First-principles data

Hf2ZrInC in P4/mmm, neutral H interstitial defect, 30-atom simulation cell by hybrid DFT (HSE06) → electronic density of states near the Fermi level (within about 0.4 eV) 0.379 states/eV per atom
SrScIn, film, in (100) orientation,, with a thickness of about 7 Å, orientation given in the ordered crystal's own axes by DFT (LDA) → WF 3.43 eV
Nb2W, film, in (001) orientation,, t ≈ 10 Å, outermost Nb atoms replaced with Mo by DFT-PBEsol → WF 3.96 eV
WCo8 in I4/mmm, Zn-on-Co substitution (next to 10 Co and 2 W), 1 of 24 replaced by SevenNet-0 (machine-learned potential) → energy of substitution 0.72 eV
TiVRhGa in F-43m by r2SCAN+rVV10 → largest local spin magnetic moment μ_spin 2.412 μ_B
ScNbO4(110) in C2/m, film 11.1 angstroms in thickness by r2SCAN+rVV10 → ionization potential (IP) 7.27 eV
Mg2Au4Sn in C2/m, Ga-on-Au substitution (next to 8 Au and 6 Mg), 1 of 24 replaced by DFT-PBEsol (remark: doubtful) → energy of substitution -0.33 eV
Sr3Fe3Si2NbO14 in P321, Ge-on-Si substitution, 1 of 6 replaced by PBEsol+DMFT (remark: not the ground state) → largest paramagnetic-state d-shell local moment at long times 4.685 μ_B, maximum equal-time d-shell moment 4.715 μ_B
La3Cu in Pnma, K substituting for La (15-fold site), 1 in 24 by r2SCAN+SOC (remark: doubtful: it includes the strain energy of another functional's geometry) → energy of substitution 1.45 eV
Pd3Al in P4/mbm, neutral Al vacancy defect, 32-atom simulation cell by HSEsol → electronic density of states near the Fermi level (within about 0.4 eV) 0.433 states/eV per atom
CaIrP in P213 by DFT-PBEsol → minimum optical phonon frequency ω_min at the Γ point (imaginary modes negative) 65.42 cm-1
Co2NiAg in P4mm by MACE-MPA-0 (machine-learned potential) → average volume per atom 12.8 Å^3/atom
Sc3BiSe4S2 in P21/m by DFT (r2SCAN) → CBM effective mass 1.40 m_e
In4PAsSb2 in P3m1, (11-20) surface, 6.6 Å film by r2SCAN+rVV10 (remark: doubtful: it includes the strain energy of another functional's geometry) → surface formation energy 0.55 J/m²
NbRu2RhAl2 in P4mm by DFT-PBEsol → formation enthalpy -0.65 eV per atom
Sc8BiSb5 in I-4, As substituting for Sb (site 1 of 2), 1 in 10 by DFT-PBEsol → energy of substitution -0.56 eV
MgSc3In(110) in Cmcm, film 9.1 angstroms in thickness by BEEF-vdW (remark: doubtful: it includes the strain energy of another functional's geometry) → surface formation energy 1.32 J/m²
InGeTe3 in P-31m by vdW-DF3-opt1 (remark: doubtful: the gap is so narrow that the bands may be inverted) → CBM effective mass 0.34 m_e
KMnF4 in P21/c, neutral K interstitial, 24-atom simulation cell by DFT (LDA) → net spin magnetization integrated over the cell 17 μ_B, largest local spin magnetic moment μ_spin 4.079 μ_B
SnAgAuInBi in P3m1 by r2SCAN+D3(BJ)-ATM → electronic density of states near the Fermi level (within about 0.4 eV) 0.372 states/eV per atom
Fe2PdMn6 in C2/m by PET-OMat-S (machine-learned potential) (remark: not the ground state) → formation enthalpy 0.04 eV per atom
TiSiO4 in F-43m, neutral H interstitial, 24-atom cell by DFT (r2SCAN) (remark: doubtful) → largest local spin magnetic moment μ_spin 0.922 μ_B
Ti8Ta6Al in R-3 by EAM (force field) → minimum optical phonon frequency ω_min at the Γ point (imaginary modes negative) 13.84 cm-1
Cr2Rh3Zn in P4/mmm, (101) surface, 8.5 Å film by hybrid DFT (HSE06) → WF 3.96 eV
La4PdZn in P4/mcc by WC → electronic density of states near the Fermi level (within about 0.4 eV) 1.309 states/eV per atom
Ir3Si(101) in I4/mcm, film 4.4 angstroms in thickness by mBEEF → WF 5.31 eV
Y2Pt3Cu in P63/mmc, (10-10) surface, 14.1 Å film by hybrid DFT (HSE06) → computed VBM–CBM gap 0.00 eV
Zn2SiO4 in I-42d, Pt-on-Si substitution, 1 of 4 replaced by DFT (r2SCAN) → net spin magnetization integrated over the cell 2 μ_B, largest local spin magnetic moment μ_spin 0.952 μ_B
Zr8Zn7Cu in Fd-3m, long dopant–dopant distance by DFT (r2SCAN) → electronic density of states near the Fermi level (within about 0.4 eV) 0.631 states/eV per atom
CoN2O2I in Pnma, S-on-N substitution (site 1 of 2), 1 of 16 replaced by r2SCAN+D3(BJ) → energy of substitution -0.02 eV
Al4NP2As in Cm by PBE0 → computed largest E_g near the Fermi energy 1.604 eV, computed energy of the lowest unoccupied state relative to the highest occupied state 1.604 eV
Rb2CrF5 in P4/mmm by r2SCAN+rVV10 → largest local spin magnetic moment μ_spin 2.518 μ_B